DFT results

* ε-titanium(II) oxide, -0.8% biaxial strain in the (10-10) plane: rSCAN density of states within about 0.2 eV of the Fermi energy 0.113 states/eV per atom
* In4Au [Ccce, #68]: PBEsol volume per atom 24.2 A^3/atom
* Pb2Cs2I4ClBr [Amm2, #38]: r²SCAN hole effective mass m_h* harmonically averaged over directions 0.224 m₀, highest Gamma-point phonon wavenumber of the calculated cell 183.8 cm-1
* Cd4S2SeTe [Amm2]: PET-OMat-S+D3(BJ) (machine-learned potential) lowest zone-centre optic mode frequency (negative when imaginary) 24.75 cm-1
* BaSb2Bi [C2/m, #12]: r²SCAN+D3(BJ)-ATM formation energy per atom -0.60 eV atom⁻¹
* Mg4RbSb3 [R-3m, #166]: r²SCAN+D4 calculated min. direct gap 1.172 eV
* YLa5O9 [P31m, #157]: LDA (remark: doubtful: it includes the strain energy of another functional's geometry) formation energy per atom -3.73 eV atom⁻¹
* PdCo5 [P-3m1, #164], at 15 GPa: PBEsol magnetic moment 1.40 Bohr magnetons per atom